Calculated properties

S_Ga in free-standing monolayer GaS | HSE06 (remark: such values missed their lab check) | (+1/0) CTL above the VBM 0.67 eV | (+1/0) CTL below the CBM 2.56 eV | (+1/0) transition level referenced to vacuum -6.10 eV | (0/-1) CTL above the VBM 1.19 eV | (0/-1) CTL below the CBM 2.05 eV | (0/-1) transition level referenced to vacuum -5.58 eV
cuprite red copper oxide, In substituting for Cu | r²SCAN with HSE06 band edges (remark: not converged with the cell's size; spin-orbit coupling matters here, and is left out; a charge may not be stable) | (+2/+1) CTL above the VBM 0.20 eV | (+2/+1) CTL below the CBM 1.84 eV
zinc-blende gallium monophosphide (F-43m), Mo substituting for Ga | DD-RSH-CAM (remark: less sure for a partly filled d or f shell) | (+1/0) CTL above the VBM 1.03 eV | (+1/0) CTL below the CBM 1.29 eV | (0/-1) CTL above the VBM 1.53 eV | (0/-1) CTL below the CBM 0.78 eV
rutile germanium(IV) oxide, Ni substituting for Ge, ground-state configuration in each charge state | DD-r²SCAN (remark: not checked against measurements) | (0/-1) CTL above the VBM 1.60 eV | pressure coefficient of ε(0/-1) − EV 28 meV/GPa | pressure derivative of the (0/-1) level depth below the conduction-band minimum 24 meV/GPa
β-Ga2O3 (C2/m), Na on Ga's site, on the 4i site with 6 O neighbours at a mean 1.99 Å | r²SCAN with HSE06 band edges + a polaron self-interaction correction (remark: the host's gap may be too narrow; the carriers probably lie mostly on the host's atoms) | (-1/-2) CTL above the VBM 1.90 eV | (-1/-2) CTL below the CBM 2.30 eV
zinc-blende InP (F-43m), Ge on P's site, in its lowest form at each charge | DD-r²SCAN | (0/-1) CTL above the VBM 0.29 eV | pressure coefficient of ε(0/-1) − EV -4 meV/GPa | pressure derivative of the (0/-1) level depth below the conduction-band minimum 92 meV/GPa [measured: InP (zincblende, F-43m): defect level above the valence band = 210 meV (for Ge, deep acceptor)]
monoclinic hafnium(IV) oxide (P21/c), Mo substituting for Hf | G₀W₀@r²SCAN + r²SCAN relaxation energies (remark: less sure for a partly filled d or f shell; the host's gap may be too narrow; not converged with the cell's size; not checked against measurements) | (+2/+1) CTL above the VBM 2.06 eV
free-standing puckered monolayer SnS with two neighboring sulfur vacancies in the same atomic plane | rev-vdW-DF2 (remark: the same atoms are lower as another defect; one charge is never the lowest in HSE06 (negative U); such values missed their lab check) | (+1/0) CTL above the VBM 0.51 eV | (+1/0) CTL below the CBM 1.00 eV | (+1/0) transition level referenced to vacuum -4.28 eV
interstitial Ru in amorphous Si3N4, average of the lowest-energy sites of the cells | PBEsol on r²SCAN geometries (remark: not checked against measurements; a learned potential made the glass; the guest binds to a flaw of the glass in some cells) | (+2/+1) CTL above the VBM 0.46 eV | (+1/0) CTL above the VBM 1.25 eV | (0/-1) CTL above the VBM 1.58 eV
cristobalite-like germanium(IV) selenide (I-42d), Zn substituting for Ge | DD-RSH-CAM | (0/-2) CTL above the VBM 1.31 eV | (0/-2) CTL below the CBM 1.56 eV
diamond cubic elemental silicon, Mo at a substitutional site | HSE06 (remark: less sure for a partly filled d or f shell; a charge may not be stable) | (0/-1) CTL above the VBM 1.10 eV | (0/-1) CTL below the CBM 0.04 eV [measured: Si (Fd-3m): defect level above the valence band = 0.3 eV (for Mo, acceptor)]
C on Sn's site in free-standing monolayer 1T-SnS2 | dielectric-dependent range-separated hybrid r²SCAN (remark: a charge is only barely stable; such values missed their lab check) | (-1/-2) CTL above the VBM 3.58 eV | (-1/-2) CTL below the CBM 0.00 eV | (-1/-2) transition level referenced to vacuum -4.44 eV
4H-carborundum, N interstitial, overall spin moment 1 μB when the defect charge is 0, 0 μB when it is -1, metastable arrangement when it is -1 | HISS (remark: this method missed its lab check) | (0/-1) CTL above the VBM 2.81 eV | (0/-1) CTL below the CBM 0.87 eV
an extra Ca atom in amorphous SiBCN with 8% H, mean over cells' lowest sites | r2SCAN (remark: not checked against measurements; the glass is a bond-switching model; the guest binds to a flaw of the glass in some cells; a charge between them is left out, as it didn't stay on the guest) | (+2/0) CTL above the VBM 0.35 eV
Si2N2O (Cmc21), C on N's site, in its lowest form at each charge | DD-r²SCAN (remark: not checked against measurements) | (0/-1) CTL above the VBM 3.68 eV | pressure coefficient of ε(0/-1) − EV 14 meV/GPa | pressure derivative of the (0/-1) level depth below the conduction-band minimum 49 meV/GPa
magnesium monoxide (MgO) (Fm-3m), N substituting for O adjacent to F substituting for O, ground-state configuration in each charge state | r2SCAN (remark: the pair may not be bound; one charge would lose its carrier to a band; not checked against measurements) | (+2/+1) CTL above the VBM -0.02 eV | pressure coefficient of ε(+2/+1) − EV -16 meV/GPa | pressure derivative of the (+2/+1) level depth below the conduction-band minimum 77 meV/GPa
tetragonal PbTiO3 (P4mm), Ni on Pb's site | r²SCAN with HSE06 band edges (remark: less sure for a partly filled d or f shell; the host's gap is unsure; this method missed its lab check) | (0/-1) CTL above the VBM 2.18 eV | (0/-1) CTL below the CBM 0.88 eV
Ge_i in a-SiCN:H ([H] = 39 at.%), average of the lowest-energy sites of the cells | PBEsol on r²SCAN geometries (remark: not checked against measurements; the glass is a bond-switching model) | (+2/0) CTL above the VBM 0.61 eV
F replacing one Se atom in isolated 1L pentagonal PdSe2 | dielectric-dependent range-separated hybrid r²SCAN (remark: a charge is only barely stable; such values missed their lab check) | (+1/0) CTL above the VBM 0.07 eV | (+1/0) CTL below the CBM 2.74 eV | (+1/0) transition level referenced to vacuum -6.23 eV
substitutional Ti on the Mo site in freestanding 2H-MoTe2 monolayer | rev-vdW-DF2 (remark: such values missed their lab check) | (+1/0) CTL above the VBM -0.19 eV | (+1/0) CTL below the CBM 1.29 eV | (+1/0) transition level referenced to vacuum -5.27 eV | (0/-1) CTL above the VBM 0.41 eV | (0/-1) CTL below the CBM 0.70 eV | (0/-1) transition level referenced to vacuum -4.67 eV
trigonal tellurium, H at a substitutional site | HSE06 (remark: an unsure finite-size correction; spin-orbit coupling matters here, and is left out; this method missed its lab check) | (+1/-1) CTL above the VBM 0.15 eV | (+1/-1) CTL below the CBM 0.57 eV
tausonite (strontium titanium trioxide), Cr substituting for Ti | HSE06 (remark: less sure for a partly filled d or f shell; the host's gap is unsure; this method missed its lab check) | (+2/+1) CTL above the VBM 0.48 eV | (+2/+1) CTL below the CBM 2.85 eV | (+1/0) CTL above the VBM 0.85 eV | (+1/0) CTL below the CBM 2.48 eV | (0/-1) CTL above the VBM 1.19 eV | (0/-1) CTL below the CBM 2.15 eV
wurtzite cadmium(II) selenide (P63mc), Cu substituting for Cd | r²SCAN+rVV10 with HSE06 band edges + a polaron self-interaction correction (remark: spin-orbit coupling matters here, and is left out; less sure for a partly filled d or f shell; this method missed its lab check) | (0/-1) CTL above the VBM 1.04 eV | (0/-1) CTL below the CBM 0.55 eV [measured: CdSe (P63mc): defect level above the valence band = 0.64 eV (for Cu, acceptor, on Cd site)]
Ti adatom on freestanding monolayer 1T-PtS2 | r²SCAN+rVV10 (remark: one charge is never the lowest in HSE06 (negative U); such values missed their lab check) | (+2/+1) CTL above the VBM -0.31 eV | (+2/+1) CTL below the CBM 2.38 eV | (+2/+1) transition level referenced to vacuum -6.99 eV
substitutional Ni on the W site in freestanding 2H-WS2 monolayer | r²SCAN+rVV10 (remark: such values missed their lab check) | (+1/0) CTL above the VBM 0.22 eV | (+1/0) CTL below the CBM 1.75 eV | (+1/0) transition level referenced to vacuum -5.73 eV | (0/-1) CTL above the VBM 1.35 eV | (0/-1) CTL below the CBM 0.62 eV | (0/-1) transition level referenced to vacuum -4.60 eV
O_Se + V_Se pair on opposite faces of a free-standing 2H-WSe2 monolayer | dielectric-dependent range-separated hybrid r²SCAN (remark: such values missed their lab check) | (+1/0) CTL above the VBM -0.11 eV | (+1/0) CTL below the CBM 2.69 eV | (+1/0) transition level referenced to vacuum -5.88 eV | (0/-1) CTL above the VBM 1.97 eV | (0/-1) CTL below the CBM 0.60 eV | (0/-1) transition level referenced to vacuum -3.79 eV
beta-trisilicon tetranitride, C substituting for Si adjacent to B substituting for Si, ground-state configuration in each charge state | DD-r²SCAN (remark: its two charges lie on unlike sites or axes; not checked against measurements) | (+1/0) CTL above the VBM 1.12 eV | pressure coefficient of ε(+1/0) − EV -7 meV/GPa | pressure derivative of the (+1/0) level depth below the conduction-band minimum 21 meV/GPa
Ti adatom on freestanding monolayer 1T-SnSe2 | rev-vdW-DF2 (remark: depends on the cell's size; a carrier spreads over the cell; such values missed their lab check) | (+2/+1) CTL above the VBM -0.17 eV | (+2/+1) CTL below the CBM 0.88 eV | (+2/+1) transition level referenced to vacuum -6.35 eV
an adatom of Se on free-standing monolayer 1T-HfSe2 | r²SCAN+rVV10+SOC (remark: one charge is never the lowest in HSE06 (negative U); such values missed their lab check) | (+2/+1) CTL above the VBM -0.64 eV | (+2/+1) CTL below the CBM 1.42 eV | (+2/+1) transition level referenced to vacuum -6.35 eV | (+1/0) CTL above the VBM -0.67 eV | (+1/0) CTL below the CBM 1.46 eV | (+1/0) transition level referenced to vacuum -6.39 eV
nitrogen incorporated in place of oxygen in a low-density amorphous InGaZnO4 network (mass density 4.75 g/cm³), parent site O, CN = 3: Ga (1.80 Å), Zn (1.91 Å), Zn (2.10 Å) | HSE06 (remark: a learned potential made the glass; not checked against measurements, and a related check on crystals missed; one site in one model) | (+1/-1) CTL above the VBM 1.72 eV
ZrO2 (P42/nmc), Se on O's site | HSE06 (remark: an unsure finite-size correction; the host's gap may be too narrow) | (+6/+2) CTL above the VBM 2.44 eV | (+6/+2) CTL below the CBM 3.30 eV
cubic yttrium sesquioxide, Ru interstitial | DD-RSH-CAM (remark: a lower state may be missing; less sure for a partly filled d or f shell; the carriers may be the host's own; a charge may not be stable; the host's gap may be too wide; this method missed its lab check) | (+4/+3) CTL above the VBM 1.58 eV | (+4/+3) CTL below the CBM 5.50 eV